Simulation summary

compound	symmetry	functional	volume [Å³ per atom]
HfZr₃S₈	P4̄m2	PBE	20.8